Calculated properties

Calculations on the (11-20) surface of HfZrNbN3 [P3m1] (7.9 Å film) with GGA-PBEsol yield an electronic density of states near the Fermi level (within about 0.2 eV) of 0.487 states/eV per atom. With revPBE, we obtain for TiNi2AuZn2 [P4mm] an electronic density of states near the Fermi level (within about 0.2 eV) of 0.765 states/eV per atom. With GGA-PBEsol, we obtain for Ga4 Sr1(100) [I4/mmm] (8.8 Å thick film) (remark: doubtful) an electronic density of states near the Fermi level (within about 0.2 eV) of 0.379 states/eV per atom. With GGA-PBEsol, we obtain for β-tin-type indium antimonide an electronic density of states near the Fermi level (within about 0.2 eV) of 0.407 states/eV per atom and an average Fermi velocity of 11.99 10⁵ m/s. Calculations on the (010) surface of MgAl4 [P-1] (18.8 Å film) with GGA-PBE yield an electronic density of states near the Fermi level (within about 0.2 eV) of 0.405 states/eV per atom. Calculations on the (100) surface of YAg2 [I4/mmm] (3.6 Å film) with DFT-LDA yield an electronic density of states near the Fermi level (within about 0.2 eV) of 0.879 states/eV per atom. With GGA-PBE, we obtain for tetragonal rutile vanadium dioxide(100) (4.5 Å thick film) an electronic density of states near the Fermi level (within about 0.2 eV) of 0.411 states/eV per atom, a spin polarization near the Fermi level of 99.96 % and a maximum spin magnetic moment on a single atom of 1.047 Bohr magnetons. With GGA-PBE, we obtain for the (100) surface of SrCu2O3 [Cmmm] (4.0 Å film) an electronic density of states near the Fermi level (within about 0.2 eV) of 0.597 states/eV per atom. With GGA-PBEsol, we obtain for SnGe [P-3m1] an electronic density of states near the Fermi level (within about 0.2 eV) of 0.239 states/eV per atom and an average Fermi velocity of 4.440 10⁵ m/s. With r2SCAN meta-GGA, we obtain for Co1 Ge2 Pd1(100) [Pmn2$_{1}$] (10.2 Å thick film) an electronic density of states near the Fermi level (within about 0.2 eV) of 0.439 states/eV per atom. Calculations on NiSb2 [Pnnm] with r2SCAN+rVV10 yield an electronic density of states near the Fermi level (within about 0.2 eV) of 0.400 states/eV per atom. With DFT-LDA, we obtain for Co1 Fe2 Ni1(001) [Cmcm] (6.2 Å thick film) an electronic density of states near the Fermi level (within about 0.2 eV) of 1.029 states/eV per atom, a spin polarization near the Fermi level of -63.06 % and a maximum spin magnetic moment on a single atom of 2.816 Bohr magnetons. Calculations on zinc-blende TlBi(110) (9.9 Å thick film) with GGA-PBE (remark: doubtful) yield an electronic density of states near the Fermi level (within about 0.2 eV) of 0.151 states/eV per atom. Calculations on Co1 Mn1 V2(110) [P4/mmm] (8.1 Å thick film) with GGA-PBEsol yield an electronic density of states near the Fermi level (within about 0.2 eV) of 0.917 states/eV per atom, a spin polarization near the Fermi level of 24.16 % and a maximum spin magnetic moment on a single atom of 0.834 Bohr magnetons. With GGA-PBEsol, we obtain for Nb1 S2 Se2 W1 [Cm] an electronic density of states near the Fermi level (within about 0.2 eV) of 0.489 states/eV per atom. Calculations on Al1 Cr1 Mo1(110) [I4mm] (8.7 Å thick film) with GGA-PBE (remark: doubtful) yield an electronic density of states near the Fermi level (within about 0.2 eV) of 0.761 states/eV per atom. Calculations on the (10-10) surface of TiFeS2 [P-3m1] (11.6 Å film) with GGA-PBE yield an electronic density of states near the Fermi level (within about 0.2 eV) of 0.734 states/eV per atom, a spin polarization near the Fermi level of -57.92 % and a maximum spin magnetic moment on a single atom of 2.514 Bohr magnetons. With r2SCAN meta-GGA, we obtain for Ni3 Sn4(110) [C2/m] (3.9 Å thick film) an electronic density of states near the Fermi level (within about 0.2 eV) of 0.736 states/eV per atom. Calculations on iron(001) [Fm$\bar{3}$m] (13.6 Å thick film) with GGA-PBE (remark: doubtful) yield an electronic density of states near the Fermi level (within about 0.2 eV) of 1.125 states/eV per atom, a spin polarization near the Fermi level of -13.62 % and a maximum spin magnetic moment on a single atom of 2.585 Bohr magnetons. With GGA-PBE, we obtain for the (110) surface of HfOs [Pm-3m] (6.8 Å film) an electronic density of states near the Fermi level (within about 0.2 eV) of 0.840 states/eV per atom. With GGA-PBE, we obtain for Ag2 Hg1 Sr1 [Cmcm] an electronic density of states near the Fermi level (within about 0.2 eV) of 0.407 states/eV per atom, a Voigt–Reuss–Hill shear modulus of 13.74 GPa and a VRH Young's modulus of 37.35 GPa. Calculations on Al1 Ge1 Na1 [P4/nmm] with GGA-PBEsol yield an electronic density of states near the Fermi level (within about 0.2 eV) of 0.149 states/eV per atom. With GGA-PBEsol, we obtain for Au1 Pd1 Sn2(11$\bar{2}$0) [P$\bar{3}$m1] (8.3 Å thick film) (remark: doubtful) an electronic density of states near the Fermi level (within about 0.2 eV) of 0.529 states/eV per atom. With GGA-PBEsol, we obtain for a (110) slab of Ag1 Cd1 Li2 (thickness ~9 Å, Hg replacing the outermost Ag atoms) an electronic density of states near the Fermi level (within about 0.2 eV) of 0.421 states/eV per atom.